Calculated properties

| Compound | Space group | Case | Method | Remark | Result |
|---|---|---|---|---|---|
| brownmillerite-type Ca2Al2O5 | - | rhodium substitutional on aluminum (Rh_Al) (4-fold site), 1 of 8 replaced | ωB97X | - | calculated energy of the lowest unoccupied state relative to the highest occupied state 7.423 eV; total spin moment per cell 2 μB; largest single-site spin moment (m_max) 1.387 μB |
| HfPt2SSe5 | P3m1 | - | HSE06+D3(BJ) | - | calculated energy of the lowest unoccupied state relative to the highest occupied state 0.035 eV |
| Ta3Al2C | P4132 | Ga substituting for Al, 1 in 8 | MS1 | - | calculated energy of the lowest unoccupied state relative to the highest occupied state 0.000 eV |
| In3Ga4P3As4 | R3m | cadmium substitutional on indium (Cd_In) (next to 4 As), 1 of 9 replaced | r2SCAN+D3(BJ)-ATM | doubtful: the moment doesn't fit the electron count, so bands are partly filled on this k-mesh | calculated energy of the lowest unoccupied state relative to the highest occupied state 0.000 eV |
| Ti3InN | Pm-3m | Sn substituting for Ti, 8.33% Sn | HSE06 | - | calculated energy of the lowest unoccupied state relative to the highest occupied state 0.000 eV |
| HgCdSTe | R3m | - | HSE06 | - | calculated energy of the lowest unoccupied state relative to the highest occupied state 0.049 eV |
| indium aluminum antimonide In5Al2Sb7 | P1 | neutral indium vacancy (V_In) (site 1 of 3), 28-atom host supercell | PBEsol | - | calculated energy of the lowest unoccupied state relative to the highest occupied state 0.000 eV |
| NaYP2S6 | P-1 | neutral phosphorus-on-sulfur antisite defect (P_S) (site 5 of 6), 40-atom host supercell | DD-r2SCANH | - | calculated energy of the lowest unoccupied state relative to the highest occupied state 2.553 eV; total spin moment per cell 1 μB; largest single-site spin moment (m_max) 0.360 μB |
| MnSn2O2Cl2 | - | sulfur substitutional on chlorine (S_Cl) in a sheet, 1 of 10 replaced | HSE12 | not the ground state | calculated energy of the lowest unoccupied state relative to the highest occupied state 0.931 eV; total spin moment per cell 24 μB; largest single-site spin moment (m_max) 4.582 μB |
| SnGeSi6 | P3m1 | - | r²SCAN | - | calculated energy of the lowest unoccupied state relative to the highest occupied state 0.092 eV |
| Ge3Si | Pm | neutral germanium vacancy (V_Ge) (site 3 of 12), 64-atom host supercell | LDA | - | calculated energy of the lowest unoccupied state relative to the highest occupied state 0.000 eV |
| In7NP6 | Imm2 | neutral In vacancy (site 3 of 4), 28-atom cell | SCAN+rVV10 | doubtful: the moment doesn't fit the electron count, so bands are partly filled on this k-mesh | calculated energy of the lowest unoccupied state relative to the highest occupied state 0.000 eV |
| intermetallic ScRhZn4 | F-43m | neutral boron in an interstitial position (B_i), 24-atom host supercell | r²SCAN | - | calculated energy of the lowest unoccupied state relative to the highest occupied state 0.000 eV |
| SnGe5Si8 | Cm | neutral germanium vacancy (V_Ge) (next to 3 Ge and 1 Si), 42-atom host supercell | HSE06 | doubtful: the moment doesn't fit the electron count, so bands are partly filled on this k-mesh | calculated energy of the lowest unoccupied state relative to the highest occupied state 0.000 eV; total spin moment per cell 0.750 μB; largest single-site spin moment (m_max) 0.250 μB |
| rubidium sodium copper fluoride Rb2NaCuF6 | Fm-3m | silver substitutional on copper (Ag_Cu), 1 of 4 replaced | DD-RSH-CAM | - | calculated energy of the lowest unoccupied state relative to the highest occupied state 7.049 eV; total spin moment per cell 4 μB; largest single-site spin moment (m_max) 1.510 μB |
| TiS2 | I41/amd | Nb substituting for Ti, 1 in 8 | HSE06 | - | calculated energy of the lowest unoccupied state relative to the highest occupied state 0.000 eV |
| indium gallium aluminum arsenide In2GaAlAs4 | P3m1 | - | BEEF-vdW | - | calculated energy of the lowest unoccupied state relative to the highest occupied state 0.000 eV |
| ReO3-type WO3 | - | nickel substitutional on tungsten (Ni_W), 1 of 8 replaced | PBE0 | doubtful: the moment doesn't fit the electron count, so bands are partly filled on this k-mesh | calculated energy of the lowest unoccupied state relative to the highest occupied state 0.000 eV; total spin moment per cell 1.746 μB; largest single-site spin moment (m_max) 0.887 μB |
| SiO2 | P1 | neutral carbon in an interstitial position (C_i), 24-atom host supercell | DSH | - | calculated energy of the lowest unoccupied state relative to the highest occupied state 7.158 eV |
| Pd2SeS3 | Pc | - | SCAN | - | calculated energy of the lowest unoccupied state relative to the highest occupied state 0.153 eV |
| potassium sodium rhodium hydride K2NaRhH6 | P-3m1 | neutral hydrogen vacancy (V_H), 30-atom host supercell | GW (G0W0 from r2SCAN) | - | calculated energy of the lowest unoccupied state relative to the highest occupied state 2.603 eV |
| TiSn3SSe7 | P3m1 | iron substitutional on titanium (Fe_Ti), 1 of 4 replaced | r2SCAN+rVV10 | doubtful: the moment doesn't fit the electron count, so bands are partly filled on this k-mesh | calculated energy of the lowest unoccupied state relative to the highest occupied state 0.000 eV |
| strontium bismuth vanadium oxide SrBiVO5 | P-1 | neutral vanadium vacancy (Vac_V), 32-atom host supercell | SCAN | - | calculated energy of the lowest unoccupied state relative to the highest occupied state 1.362 eV |
| intermetallic ZrRu2Sn | P4/mmm | neutral zirconium-on-ruthenium antisite defect (Zr_Ru), 32-atom host supercell | HSE06 | doubtful: the moment doesn't fit the electron count, so bands are partly filled on this k-mesh | calculated energy of the lowest unoccupied state relative to the highest occupied state 0.000 eV; total spin moment per cell 1 μB; largest single-site spin moment (m_max) 0.540 μB |